Computed values

When a Ru monomer on a pseudomorphic Ir monolayer supported on Ru(0001) is calculated with DFT-PBEsol (remark: the same calculation in r2SCAN+rVV10 missed its lab check on metal adatoms; functionals disagree on its spin; the added element's arrangement is assumed), the adsorption energy referenced to the isolated gas-phase atom (negative if bound) is -5.659 eV.

We ran rev-vdW-DF2 with spin-orbit coupling on a 4-layer stack of MoSe2 in AbA BcB CbC AcA stacking (sites lettered from the bottom, anions in capitals) (remark: not checked against measurements) and found that its fraction of the CBM state localized on layer 1 from the bottom is 16 %, its fraction of the CBM state localized on layer 2 from the bottom is 34 %, its fraction of the CBM state localized on layer 3 from the bottom is 34 % and its fraction of the CBM state localized on layer 4 from the bottom is 16 %.

When an ordered monolayer of the carboxylic acid C3H6O2 (R-COOH → RCOO* + ½ H2, R = ethyl) on bare Cu(111) (4.55 molecules per nm², 1 per cell) is calculated with rev-vdW-DF2, the mean count of surface attachment bonds is 2 per molecule and the mean bond length between adsorbate O and surface Cu is 2.00 Å.

We ran r2SCAN+rVV10 on the band of the bend of OH bonded to Si (one mode per cell) at the reacting site after the step O-HfCl3* + H2S → O-HfCl2(SH)* + HCl (earlier: HfCl4 binds at O-H and loses Cl as HCl) on α-cristobalite SiO2(101) with a single-silanol density of 4.9 nm⁻² (1.6 nm² cell) (remark: not checked against measurements; the product may have lower forms) and found that its integrated IR absorption intensity per cell, polarised along the surface normal is 9.3 km/mol.

When an In atom (bonded to 5 O; 3.73 Å from the defect) at an O vacancy (charge 0; the missing O was bonded to 1 In and 2 Ga; nearest metals Ga at 1.6 Å, Ga at 1.6 Å, In at 2.1 Å, Zn at 3.2 Å and In at 3.2 Å) in amorphous indium gallium zinc oxide with an atomic ratio of In:Ga:Zn = 2:1:1 is calculated with DFT (r2SCAN) (remark: such values missed their lab check, which had only other elements; a learned potential made the glass; the sign means little, as η is near 1), the ¹¹⁵In NMR quadrupolar coupling parameter C_Q is -278 MHz and the asymmetry parameter η of the electric field gradient tensor is 0.95.

We ran r2SCAN on r2SCAN+rVV10 geometries on the reaction P-O + HF → P-F + H-O of one molecule with one P-O bond in B- and P-doped silica glass with B:P:Si = 3:2:14 (simulated as Si28B6P4O75) (at one 1.57 Å bond picked for a low transition state and for a low product, with the attacked P bonded to 4 O, and the leaving O to 1 P and 1 Si at an angle of 151° to the bond) (remark: the same calculation in r2SCAN+rVV10 missed its lab check on reaction energies; the glass is a bond-switching model) and found that its net reaction energy E_rxn (reference: molecule in vacuum and empty glass matrix, negative values favorable) is -0.61 eV.

We ran DFT (r2SCAN) on CsCl-type NiAl(110) under a thin melt-quenched TaN layer (layer of 43 atoms per nm², mean of 2 samples, 93 Å² surface cell) (remark: a learned potential made the layer) and found that its d_Al-N (mean, added atom–substrate bonds) is 2.04 Å, its d_Al-Ta (mean, added atom–substrate bonds) is 2.96 Å, its d_Ni-N (mean, added atom–substrate bonds) is 2.04 Å and its d_Ni-Ta (mean, added atom–substrate bonds) is 2.84 Å.

When tetragonal (P42/nmc) HfO2 with Y on 9.38% of the cation sites and P on 9.38% of the cation sites (stress-free, one quasi-random Hf26Y3P3O64 cell) is calculated with DFT-PBEsol (remark: not checked against measurements; the tetragonal cell is distorted, and is tetragonal only on average), the theoretical E_gap (counting any defect levels) is 4.24 eV.

When aqueous-phase oxidation by peroxyacetic acid of the Si-Si bond in silicon modeled as a Si(SiH3)2(OH)-SiH3 cluster (3 further explicit waters, etchant at 1 mol/L, an alternative to the lowest path found, one-step oxidation) is calculated with r2SCAN-D4/SMD//B3LYP-D4 (remark: this method missed its lab check), the Gibbs energy of activation at 25 °C taken as the largest increase from the reactants or any preceding minimum is 57.5 kJ/mol.

We ran RPBE//rev-vdW-DF2 on the bond-breaking step that turns adsorbed Al(CH3)Cl2 into adsorbed Al(CH3)Cl plus chlorine adatom on Al/Rh-terminated RhAl(110) (remark: no saddle was found on the path) and found that its peak energy of the proposed reaction pathway with respect to the adsorbed reactant is 0.04 eV and its highest energy on the proposed pathway, relative to the vapor-phase reactant is -0.72 eV.

We ran binary-encounter-Bethe (BEB) theory on Hartree-Fock orbitals with an ωB97M-V threshold on gaseous GaMe(OMe)2 (name: dimethoxo(methyl)gallium) (remark: not checked against measurements) and found that its total electron impact ionisation cross-section at 70 eV is 14.0 Å², its total electron impact ionisation cross-section at 100 eV is 14.1 Å², its total electron impact ionisation cross-section at 200 eV is 11.7 Å², its total electron impact ionisation cross-section at 500 eV is 7.26 Å² and its total electron impact ionisation cross-section at 1000 eV is 4.54 Å².

We ran r2SCAN+rVV10 on CO on clean monoclinic ZrO2(-111) (coverage 0.75 per nm², intact) and found that its E_def,surf is 0.04 eV, its deformation energy of the adsorbate is 0.00 eV, its E_int between the deformed adsorbate and surface is -0.60 eV, its nonlocal dispersion contribution to the adsorption energy is -0.13 eV, its ΔZPVE upon adsorption is 0.05 eV and its highest adsorbate harmonic frequency is 2225 cm-1.

When an isolated Na⁰–Hf⁰ atom pair (lowest electronic state found, head-on collision, by centre-of-mass energy) is calculated with scalar-relativistic MP2 (remark: not checked against measurements), the minimum interatomic separation R_min in a collision at 300 eV is 0.732 Å, the minimum interatomic separation R_min in a collision at 1000 eV is 0.521 Å and the minimum interatomic separation R_min in a collision at 3000 eV is 0.3584 Å.

We ran binary-encounter-Bethe (BEB) theory on Hartree-Fock orbitals with an ωB97M-V threshold on gaseous ZnMe(NC4H8) (name: methyl(pyrrolidino)zinc) (remark: not checked against measurements) and found that its peak total electron-impact ionisation cross-section is 18.0 Å² and its E(σ_max) for electron-impact ionization is 77 eV.

When co-substituted layered hexagonal AlN (no buckling allowed) with Zn at a cation fraction of 8.33% and O at an anion fraction of 8.33% (stress-free, one quasi-random Al44Zn4N44O4 cell) is calculated with DFT-PBEsol (remark: not checked against measurements), the a-axis lattice parameter is 3.308 Å and the cell length c is 4.183 Å.

When arsenic at a substitutional site in trigonal tellurium (with the pure elements as reservoirs) is calculated with hybrid DFT (HSE06) (remark: an unsure finite-size correction; not checked against measurements), the formation energy with the Fermi level at midgap is 0.33 eV, the equilibrium charge state for a mid-gap Fermi level is -1 e and the energy of formation for net charge -1 with the electron chemical potential at the VBM is 0.69 eV.

When Ge (Fd-3m) with Sb on 1.85% of the Ge sites (8.1×10²⁰ cm⁻³) (periodic array of neutral dopants, at the undoped r2SCAN lattice, no spin-orbit coupling, conduction band edge taken at L) is calculated with DFT (r2SCAN) (remark: the same calculation in HSE06 missed its lab check; the band edge that is followed isn't the host's outermost in this method), the theoretical carrier-induced bandgap shift at matched electron density (undoped host, uniform neutralising background) is -0.008 eV.

When the reaction C5H9O2* + H* → tBuCOOH at a full inhibitor layer of pivalic acid (bound by tBuCOOH + NH2* → C5H9O2* + NH3; 3.4 per nm²) on a-Si3N4 slab terminated by NH2 (4.3 nm⁻²) and NH (4.3 nm⁻²) (1.16 nm² cell) is calculated with transition-state theory on rev-vdW-DF2//r2SCAN+rVV10 (remark: r2SCAN+rVV10 missed its lab check on layers' densities and losses; a higher saddle may lie on the way; its edge-sharing tetrahedra may be unusually reactive; one patch of a glass that a learned potential made; the slab has a lower form), the activation energy of the forward reaction from the local Arrhenius slope at 250 °C is 2.90 eV, the log10(kf/s⁻¹) at 250 °C is -14.5 and the log10 of the back-reaction rate constant in s⁻¹ at 250 °C is 1.3.

When the elementary step Rh(CH3C(O)CHC(CH2)O)(ads) → Rh(ads) + CH3C(O)CHC(CH2)O(ads) on the Rh(211) surface is calculated with harmonic transition-state theory on RPBE//rev-vdW-DF2 (remark: the barrier may be far too high, as the path may not begin at the reactant's lowest pose), the log10 of the rate constant of the forward reaction in s⁻¹ at 200 °C is 2.6, the log10 of the rate constant of the forward reaction in s⁻¹ at 300 °C is 4.5, the log10 of the rate constant of the forward reaction in s⁻¹ at 400 °C is 5.8 and the base-10 logarithm of the per-site reverse rate constant in s⁻¹ at 300 °C and unit coverages is 6.7.

We ran r2SCAN+rVV10 on MoF6 adsorbed on bare Ti(0001) (coverage 0.84 per nm², intact) (remark: the slab's magnetism is unchecked; the slab's magnetism is probably much exaggerated; at best metastable, as a reacted form is lower in r2SCAN+rVV10; a bond of the surface opens; some Bader basins are ill defined) and found that its net QTAIM charge of the adsorbate is -2.48 e.

When gaseous ReF3 (name: rhenium trifluoride) is calculated with ωB97M-V//ωB97X-D3(BJ) (remark: not checked against measurements), the vertical ionization energy is 9.12 eV, the ionization energy (adiabatic) is 9.02 eV, the vertical first electron affinity is 0.89 eV, the electron affinity E(optimized neutral) − E(optimized anion) is 1.89 eV and the vertical detachment energy of the anion is 2.32 eV.

When the reaction Ga* + 3 F* + CH3OH(g) → Ga vacancy + GaF2(OCH3)(g) + HF(g) at a top Ga atom (originally bonded to 5 F) on fivefold site on the (01-12) surface of GaF3 (2.01 nm² cell) is calculated with HSE06-D3(BJ)//r2SCAN+rVV10 (remark: r2SCAN+rVV10 missed its lab check on which materials etch), the overall energy of reaction per atom etched is 4.43 eV.

We ran scalar-relativistic LDA on an isolated pair of neutral Be and Cu atoms (lowest electronic state found, classical scattering by the repulsive part of the potential, by centre-of-mass energy) (remark: not checked against measurements) and found that its σMT(E = 100 eV) is 1.67 Å², its σMT(E = 300 eV) is 0.909 Å², its σMT(E = 1000 eV) is 0.383 Å² and its σMT(E = 3000 eV) is 0.153 Å².

When the cleavage of adsorbed SiI2 into adsorbed SiI and one I adatom on the Si-terminated (021) face of TiSi2 in the C49 structure (lattice constants ordered a < c < b) is calculated with harmonic transition-state theory on rev-vdW-DF2 (remark: this method missed its lab check on barriers; an adsorbate has partly split; the saddle has no imaginary mode on a rigid slab), the log10 of the rate constant of the forward reaction in s⁻¹ at 200 °C is 12.2, the log10 of the rate constant of the forward reaction in s⁻¹ at 300 °C is 12.2 and the log10 of the rate constant of the forward reaction in s⁻¹ at 400 °C is 12.2.

We ran HSE06-D3(BJ)//r2SCAN+rVV10 on the etch step (*Si)SiHCl2 → *SiH + SiCl2(g) (SiCl2 leaving) on Si(111):H (1 H per top Si) (1.15 nm² cell) (remark: its k-points omit Γ, so the gap may be too wide) and found that its theoretical thin-slab energy gap before the reaction step, taking surface states into account is 1.85 eV, its position of the slab's highest filled level prior to reaction, with the vacuum level set to zero is -5.57 eV, its vacuum-aligned LUMO level of the starting slab is -3.72 eV, its theoretical HOMO–LUMO gap of the thin slab at the transition state, including surface states is 1.82 eV, its theoretical E_LUMO − E_HOMO of the reacted thin slab (surface states counted, any gas product removed) is 1.85 eV and its E_HOMO − E_vac of the slab (after the step, any gaseous product desorbed) is -5.27 eV.

When the dissociation of gaseous AlF(NH2)2 into AlF(NH2) and NH2 is calculated with r2SCAN-D4//ωB97X-D3(BJ) (remark: not checked against measurements), the bond strength (BDE, 0 K) is 4.34 eV.

We ran scalar-relativistic r2SCAN on an isolated pair of neutral In and Hg atoms (lowest electronic state found, spin-unrestricted) and found that its 2M_S at R = 2.8 Å is 1.

We ran r2SCAN+rVV10 on a shorted capacitor of tetragonal (P4mm) KNbO3 (001) between Ni-ended NiAl(001) electrodes (17 cation planes thick, ending in KO, CsCl-type NiAl strained to fit the film, abrupt single-domain model, planes counted from the interface that the polarization points away from) (remark: not checked against measurements) and found that its cation ⟨q_Bader⟩ in cation layer 13 is 0.83 e, its cation ⟨q_Bader⟩ in cation layer 14 is 2.86 e, its cation ⟨q_Bader⟩ in cation layer 15 is 0.83 e, its cation ⟨q_Bader⟩ in cation layer 16 is 2.83 e and its cation ⟨q_Bader⟩ in cation layer 17 is 0.78 e.

When the (11-23) symmetric tilt grain boundary about the [1-100] axis in hcp Zr is calculated with PBEsol + Landauer transport (remark: the same calculation in r2SCAN missed its lab check; a lower structure may exist), the ASR (area-specific resistance) is 3.78 fΩ m², the average electron reflection coefficient is 68.5 % and the Landauer conductance per unit cross-sectional area is 0.1814 ×10¹⁵ S/m².

When polar orthorhombic (Pca21) Hf0.5Zr0.5O2 with Gd on 6.25% of the cation sites and compensating vacancies on 1.56% of the O sites ((111) film at +1% biaxial strain, one quasi-random Hf15Zr15Gd2O63 cell, lowest unconstrained path found for polarization reversal in 32 formula units) is calculated with r2SCAN+rVV10 (remark: not checked against measurements), the switching barrier Eb is 32.1 meV per formula unit.

When the reaction InCl3(NMe3)* + 3 H* (on O) → In vacancy holding 3 H + InCl3(NMe3)(g) at a top In atom (originally bonded to 5 O) on adsorbate-free In2O3(111) (bixbyite) (1.78 nm² cell) is calculated with rev-vdW-DF2//r2SCAN+rVV10 (remark: not checked against measurements; a state may be metastable; the last uptake includes an O atom's return to its site), the energy to desorb the etch product is 2.12 eV.

When the P-4m2 phase of Si3Ge in which tin substitutes for 12.5% of the germanium atoms (1.5×10²¹ dopants per cm³) (ordered alloy, periodic array of neutral dopants, at the undoped r2SCAN lattice, no spin-orbit coupling) is calculated with LAK on r2SCAN geometries (remark: not checked against measurements), the free-carrier-to-dopant ratio n_free/N_dop (carriers in host bands) is 0.00.